First-principles data

| Compound | Space group | System | Method | Remark | Result | measured |
|---|---|---|---|---|---|---|
| rhombohedral Zn2GaAl3O8 | R-3m | - | PBEsol | - | unit-cell parameter a 5.750 Å; unit-cell parameter c 14.24 Å | - |
| InAl5Sb6 | P2 | Zn substituting for Al (site 3 of 3), 1 in 10 | PBEsol | - | unit-cell parameter a 6.224 Å; lattice parameter b 6.188 Å; unit-cell parameter c 9.831 Å; average distance from the impurity site to the 4 nearest atoms 2.623 Å; relative change in volume per atom -0.672 % | - |
| orthorhombic CdZnSnO4 | Pmma | Bi-for-Sn substitution (BiSn), 1 in 4 | PBE | - | unit-cell parameter a 6.301 Å; lattice parameter b 3.345 Å; unit-cell parameter c 9.112 Å; average distance from the impurity site to the 6 nearest atoms 2.270 Å; relative change in volume per atom 2.145 % | - |
| (0001) omega-phase Hf surface | - | 7.1 Å film | LDA | - | work function Φ 3.48 eV | Hf (hcp, P63/mmc): work function 3.9 eV (photoemission) |
| monoclinic Hf2SSe2Te | Pm | 2D form, 1 layer | PBE+D3(BJ) | - | formation energy -1.18 eV/atom | - |
| tetragonal B2PN | P-4m2 | - | SevenNet-l3i5 (machine-learned potential) | - | atomic volume 8.2 A^3/atom | - |
| (010) monoclinic InSn surface | C2/m | 8.5 Å film | PBE | - | DOS within ~0.2 eV of EF 0.615 states/eV per atom | - |
| AgP2BiS6 | - | Pb-for-P substitution (PbP) (site 1 of 2) in a sheet, 1 in 6 | r2SCAN | - | largest single-site spin moment (m_max) 0.072 Bohr magnetons | - |
| HfO2 | - | thin (100)-oriented layer, about 7 Å thick | PBEsol | - | CBM depth below vacuum 2.17 eV | - |
| monoclinic SnGeSe4 | P2/m | 2D form, 2 layers | optB86b-vdW | - | work function Φ 5.84 eV | - |
| monoclinic Hf2ZrSe4Te2 | C2/m | Sb-for-Se substitution (SbSe) (next to 2 Hf and 1 Zr), 12.5% Sb | PBE+D3(BJ) | - | unit-cell parameter a 14.28 Å; lattice parameter b 3.759 Å; unit-cell parameter c 9.019 Å; average distance from the impurity site to the 3 nearest atoms 2.884 Å; relative change in volume per atom -0.640 % | - |
| tetragonal WMoO6 | P4mm | Ta-for-W substitution (TaW), 1 in 4 | HSE03 | - | calculated E_LUMO − E_HOMO 0.000 eV; total spin moment ms of the cell 0.997 Bohr magnetons; largest single-site spin moment (m_max) 0.101 Bohr magnetons | - |
| Zr8S8Te3Se5 | - | 2D form | HSE06 | - | CBM depth below vacuum 4.83 eV | - |
| CdI2-type SnSe2 | - | 2D form, 4 layers | r2SCAN+rVV10 | - | calculated lowest direct band-gap energy E_dir 1.248 eV | bulk SnSe2 (CdI2 type (C6), P-3m1): smallest direct gap 1.62 eV (direct transition, optical absorption) |
| cubic KBi2 | Fd-3m | neutral antisite K on the Bi sublattice (KBi), 24-atom cell | r2SCAN | doubtful: the k-mesh, or the interpolation on it, may be too coarse | DOS within ~0.4 eV of EF 0.260 states/eV per atom | - |
| CdI2-type GeI2 | - | 2D form, 1 layer | rev-vdW-DF2 | - | ionisation energy 6.04 eV | - |
| Al2ZrO5 | Cmcm | - | rigid-ion Morse (force field) | - | Hill shear modulus 76.13 GPa; Young's modulus E in the Hill approximation 202.7 GPa; maximum phonon frequency at Γ (simulation cell) 1025 cm-1; Poisson's ratio (Hill) 0.331; polycrystalline P-wave velocity 8.509 km/s; transverse sound velocity vt of the polycrystalline aggregate 4.274 km/s | - |
| tetragonal LaC2 | - | - | LDA | - | DOS within ~0.2 eV of EF 0.341 states/eV per atom; avg. Fermi velocity vF 7.260 10⁵ m/s | - |
| InGaP2 | Pmn21 | (100) surface, 8.0 Å film | PBE+D3(BJ) | - | CBM depth below vacuum 3.91 eV | - |
| (001) monoclinic RuNiGe2 surface | P21 | 4.7 Å film | PBEsol | - | E_surf 1.26 J/m² | - |
| (111) α-Sn surface | Fd-3m | 15.1 Å film, hydrogen-capped | optB88-vdW | - | work function Φ 4.72 eV | - |
| hexagonal Sc3Cd | P63/mmc | - | WC | - | DOS within ~0.2 eV of EF 1.497 states/eV per atom | - |
| TaMo3 | R-3m | neutral Ta vacancy, 32-atom cell, Ta-rich | PBEsol | - | defect formation enthalpy ΔHf 4.06 eV | - |
| tetragonal SnS2 | I-42d | neutral Sn vacancy (VSn), 30-atom cell, Sn-rich | AM05 | doubtful: it includes the strain energy of another functional's geometry | defect formation enthalpy ΔHf 2.12 eV | - |